DFT results

1. rhombohedral C1 Ca1 Sc1 in #160, spin-orbit: if heavy: DFT (r2SCAN) 300 K resistivity of 8-nm-wide square nanowires from r2SCAN, corrected for spin-orbit interaction where applicable 40.5 μΩ·cm
2. ScBeSi in I41md: DFT (r2SCAN) 300 K resistivity of 8-nm-wide square nanowires from r2SCAN, corrected for spin-orbit interaction where applicable 29.8 μΩ·cm, Drude momentum relaxation time of electrons at room temperature in r2SCAN, with any spin-orbit coupling correction included 13.7 fs, phonon-limited resistivity at 77 K from the Ziman formula (r2SCAN, including any spin-orbit correction) 1.15 μΩ·cm, Drude plasma energy at the r2SCAN level, with any correction for the spin-orbit interaction 4.57 eV, phonon-limited TCR at room temperature (r2SCAN, including any SOC correction) 0.426 % per K, resistivity anisotropy ρ_max/ρ_min (r2SCAN, with any spin-orbit correction) 1.14
3. tetragonal P1 S4 Sc5 in #87, spin-orbit: if heavy: DFT (r2SCAN) 300 K resistivity of 8-nm-wide square nanowires from r2SCAN, corrected for spin-orbit interaction where applicable 29.8 μΩ·cm
4. hexagonal B4 Sc3 Se1 in #187, spin-orbit: if heavy: DFT (r2SCAN) 300 K resistivity of 8-nm-wide square nanowires from r2SCAN, corrected for spin-orbit interaction where applicable 22.5 μΩ·cm
5. C49 zirconium disilicide, spin-orbit: if heavy: DFT (r2SCAN) 300 K resistivity of 8-nm-wide square nanowires from r2SCAN, corrected for spin-orbit interaction where applicable 32.0 μΩ·cm
6. orthorhombic Cu2 Sc2 Si3 in #63: DFT (r2SCAN) 300 K resistivity of 8-nm-wide square nanowires from r2SCAN, corrected for spin-orbit interaction where applicable 41.5 μΩ·cm, Drude momentum relaxation time of electrons at room temperature in r2SCAN, with any spin-orbit coupling correction included 19.4 fs, phonon-limited resistivity at 77 K from the Ziman formula (r2SCAN, including any spin-orbit correction) 3.26 μΩ·cm, Drude plasma energy at the r2SCAN level, with any correction for the spin-orbit interaction 2.93 eV, relative temperature coefficient of the electron-phonon resistivity, d(ln ρ)/dT, at room temperature 0.394 % per K, resistivity anisotropy ρ_max/ρ_min (r2SCAN, with any spin-orbit correction) 2.83
7. hexagonal As1 Ni2 Se1 in #187, spin-orbit: if heavy: DFT (r2SCAN) 300 K resistivity of 8-nm-wide square nanowires from r2SCAN, corrected for spin-orbit interaction where applicable 36.2 μΩ·cm
8. B2 RhAl in Pm-3m, spin-orbit: if heavy: DFT (r2SCAN) 300 K resistivity of 8-nm-wide square nanowires from r2SCAN, corrected for spin-orbit interaction where applicable 36.6 μΩ·cm, electronic thermal conductivity at room temperature 175 W m⁻¹ K⁻¹
9. hexagonal C2 Sc1 V1 in #187: DFT (r2SCAN) 300 K resistivity of 8-nm-wide square nanowires from r2SCAN, corrected for spin-orbit interaction where applicable 22.4 μΩ·cm, Drude momentum relaxation time of electrons at room temperature in r2SCAN, with any spin-orbit coupling correction included 17.9 fs, phonon-limited resistivity at 77 K from the Ziman formula (r2SCAN, including any spin-orbit correction) 0.48 μΩ·cm, Drude plasma energy at the r2SCAN level, with any correction for the spin-orbit interaction 4.46 eV, relative temperature coefficient of the electron-phonon resistivity, d(ln ρ)/dT, at room temperature 0.530 % per K, resistivity anisotropy ρ_max/ρ_min (r2SCAN, with any spin-orbit correction) 1.95
10. orthorhombic Al1 C1 Y1 in #63: DFT (r2SCAN) 300 K resistivity of 8-nm-wide square nanowires from r2SCAN, corrected for spin-orbit interaction where applicable 41.1 μΩ·cm, Drude transport lifetime τtr at room temperature 28.8 fs, phonon-limited resistivity at 77 K from the Ziman formula (r2SCAN, including any spin-orbit correction) 1.87 μΩ·cm, intraband plasma energy at the r2SCAN level 2.77 eV, phonon-limited TCR at room temperature (r2SCAN, including any SOC correction) 0.459 % per K, resistivity anisotropy ρ_max/ρ_min (r2SCAN, with any spin-orbit correction) 2.29
11. orthorhombic Ca1 In4 Rh1 in #51: DFT (r2SCAN) 300 K resistivity of 8-nm-wide square nanowires from r2SCAN, corrected for spin-orbit interaction where applicable 30.0 μΩ·cm, Drude momentum relaxation time of electrons at room temperature in r2SCAN, with any spin-orbit coupling correction included 19.9 fs, phonon-limited resistivity at 77 K from the Ziman formula (r2SCAN, including any spin-orbit correction) 3.62 μΩ·cm, Drude plasma energy at the r2SCAN level, with any correction for the spin-orbit interaction 3.67 eV, phonon-limited TCR at room temperature (r2SCAN, including any SOC correction) 0.347 % per K, resistivity anisotropy ρ_max/ρ_min 2.20
12. hexagonal B6 Mg1 Sc2 in #191, spin-orbit: if heavy: DFT (r2SCAN) 300 K resistivity of 8-nm-wide square nanowires from r2SCAN, corrected for spin-orbit interaction where applicable 16.0 μΩ·cm